DFT (r2SCAN) run on 3C-carborundum, V(C)-mediated N(C) diffusion, charge state +2, unpaired electrons: 1 finished: migration barrier for 3D percolation = 4.55 eV, highest saddle-point energy for solute jumps = 4.35 eV
hybrid DFT (HSE06) run on Mg₂TeSe in #122, Br substituting for Se (Br(Se)) (remark: further charges may be stable) finished: charge-state transition level (-/+) referenced to the VBM = 3.20 eV, charge-state transition level (-/+) under the CBM = 0.07 eV
r²SCAN with HSE06 band edges run on SrP3 in C2/m, Ge on P's site, site 4i at 0.42 0 0.13, in the growth that favours it most finished: defect formation energy at mid-gap = 0.45 eV
hybrid DFT (HSE06) run on 2H-moly disulfide in #194, Ca substituting for Mo (Ca(Mo)) (remark: further charges may be stable) finished: ZPL position for hole capture by a center of charge -2 = 0.81 eV, lattice relaxation energy for hole capture by the -2 charge state = 0.03 eV, emission peak energy for radiative hole capture in charge state -2 = 0.78 eV, PL band width W(300 K) for hole capture by the -2 state = 0.10 eV
DFT (r2SCAN) run on GdV₂Al₂₀(110) surface in #227, top layer GdVAl₅, then 5 Al and, on the other side, top layer 5 Al, then 2 Al finished: average surface formation energy = 1.30 J m⁻², mean tensile surface stress τ (in-plane average) = 1.4 N/m
r²SCAN with HSE06 band edges run on hawleyite (cadmium monosulfide), W at an interstitial site (Wᵢ) (remark: further charges may be stable) finished: unpaired-electron count n_unp at a net charge of +4 = 2, unpaired-electron count n_unp at a net charge of +3 = 3, unpaired-electron count n_unp at a net charge of +2 = 2
DFT (r2SCAN) run on Zr₃CN₂(101̄2) surface in #164, top layer Zr₃CN₂, then Zr₃CN₂ finished: mean tensile surface stress (τ11 + τ22)/2 = 3.2 N/m
DFT (r2SCAN) run on BaSi₂O₂N₂(110) surface in #60, top layer SiN, then O, from the bulk band edges finished: EA = 1.71 eV
DD-RSH-CAM run on SrAgAsO₄ in #63, La substituting for Sr (La(Sr)) finished: charge-state transition level (0/+) referenced to the VBM = 5.01 eV, donor ionization energy (0/+) = 0.06 eV
DFT (r2SCAN) run on LaMo₂SbO₉ in #15 finished: mean atomic volume = 17.1 A^3/atom
r²SCAN+U run on MnWO₃(0001) surface in #148, top layer Mn, then 3 O, from the bulk band edges finished: ionisation energy = 3.58 eV
hybrid DFT (HSE06) run on BiAs₃S₆(001) surface in #11, top layer S, then As and S, from the bulk band edges finished: ionisation energy = 5.59 eV
r²SCAN with HSE06 band edges run on Al₇BN₈ in #8, Ta substituting for Al (Ta(Al)), site 4b at 0.34 0.24 0.17 finished: PL band width W(300 K) for hole capture by the +1 state = 0.70 eV
r²SCAN+rVV10 with HSE06 band edges run on HgInAsSe in #160, vacancy on the In sublattice (V(In)), in the growth that favours it most finished: defect formation energy at mid-gap = 2.15 eV
r²SCAN with HSE06 band edges run on silver(I) metaphosphate (AgPO₃) in #14, vacancy on the O sublattice (V(O)), site 4e at 0.38 0.73 0.06, in the growth that favours it most (remark: further charges may be stable) finished: charge-state +1 formation energy (EF at the VB maximum) = 1.43 eV, charge-state 0 formation energy (EF at the VB maximum) = 1.39 eV
r²SCAN+rVV10 run on Cu₂InGaTe₄(101) surface in #121, top layer half a layer of In, then Te finished: displacement of surface indium atoms away from the middle of the slab = -0.69 angstrom
hybrid DFT (HSE06) run on diamond cubic elemental silicon in #227, complex of Pt on a lattice site and Na at an interstitial site (Pt(Si)–Naᵢ) finished: charge-state transition level (+/2+) referenced to the VBM = 0.04 eV, charge-state transition level (+/2+) under the CBM = 1.10 eV, charge-state transition level (0/+) referenced to the VBM = 0.52 eV, donor ionization energy (0/+) = 0.62 eV, acceptor ionization energy (-/0) = 0.85 eV, charge-state transition level (-/0) under the CBM = 0.29 eV
DFT (r2SCAN) run on hexagonal PuH3 in P63/mmc, (10-11) surface, ending in H over 2 H finished: mean tensile surface stress (τ11 + τ22)/2 = 1.2 N/m
hybrid DFT (HSE06) run on ZnScInS₄(001) surface in #74, top layer half a layer of Zn, then In₂S₄, from the bulk band edges finished: ionisation energy = 6.97 eV
DFT (r2SCAN) run on sphalerite-type cadmium(II) telluride, complex of Br substituting for Te and a vacancy on the Cd sublattice (Br(Te)–V(Cd)) finished: E_rel (lowest found at r = 5.44 Å, q = -1, zero at the nearest pair) = 0.40 eV
r²SCAN with HSE06 band edges run on BiB₂O₄F in #145, Be substituting for B (Be(B)), site 3a at 0.02 0.4 0.45 (remark: further charges may be stable) finished: emission bandwidth at 300 K for electron capture by a center of charge 0 = 0.76 eV
DFT (r2SCAN) run on BaCuTe₂O₇ in #40, neutral vacancy on the O sublattice (V(O)), site 4b at 0.25 0.48 0.97, O-rich finished: energy of formation = 1.98 eV
r²SCAN+U run on TiVO₄(001) surface in #12, top layer O, then VO finished: μ_loc (topmost V atoms) = 0.68 Bohr magnetons
hybrid DFT (HSE06) run on monoclinic hafnium(IV) oxide in #14, complex of Ca substituting for Hf and Ta substituting for Hf (Ca(Hf)–Ta(Hf)) (remark: the host may rearrange around Ca_Hf(0)) finished: pairing energy (energy released on pairing) for neutral defects = 3.42 eV
r²SCAN with HSE06 band edges run on Mg₆TiO₈ in #225, Al substituting for Ti (Al(Ti)) (remark: further charges may be stable) finished: emission bandwidth at 300 K for electron capture by a center of charge 0 = 0.78 eV
r²SCAN with HSE06 band edges run on Y₂MoO₃(SeO₃)₃ in #2, native O interstitial (Oᵢ) (remark: further charges may be stable) finished: emission bandwidth at 300 K for electron capture by a center of charge +1 = 0.78 eV
r²SCAN with HSE06 band edges run on BaGa₂Si₂O₈ in #15, vacancy on the Si sublattice (V(Si)), site 8f at 0.08 0.36 0.52, in the growth that favours it most (remark: further charges may be stable) finished: defect formation energy at mid-gap = 6.00 eV
hybrid DFT (HSE06) run on MgCd₂Se₂S(110) surface in #36, top layer MgCdSeS, then MgCdSeS, from the bulk band edges finished: ionisation energy = 6.63 eV
hybrid DFT (HSE06) run on monoclinic ZrO2 in P21/c, Nb on Zr's site next to Si on Zr's site finished: pairing energy (energy released on pairing) for Fermi level at the host's own trapped hole's level = 0.15 eV, pairing energy (energy released on pairing) for Fermi energy at mid-gap = 0.31 eV, pairing energy (energy released on pairing) for neutral defects = 0.04 eV
r²SCAN+rVV10 run on Mo₀.₈₅Mn₀.₁₅Te₂ in #194, random solid solution finished: average magnitude of the local Mo spin moment (atomic spheres) = 0.24 Bohr magnetons, average magnitude of the local Mn spin moment (atomic spheres) = 3.13 Bohr magnetons
DD-RSH-CAM run on Hf₂RhIrAs₂ in #6, N substituting for As (N(As)), site 1b at 0.12 0.5 0.88 finished: acceptor ionization energy (-/0) = 0.04 eV, charge-state transition level (-/0) under the CBM = 0.44 eV
DFT (r2SCAN) run on Mg₂VN₃(201̄) surface in #15, top layer Mg₂VN₃, then Mg₂VN₃ finished: γ_surf = 0.70 J m⁻²